| Compound | Symmetry | System | Theory | Remark | Result |
|---|---|---|---|---|---|
| rhombohedral WBeN2 | R3m | (01-15) slab | r²SCAN | may be polar | E_surf 2.92 J/m2 |
| Ca4Lu2Mn3Al9 | C2 | - | r²SCAN | - | bulk modulus K 64 GPa |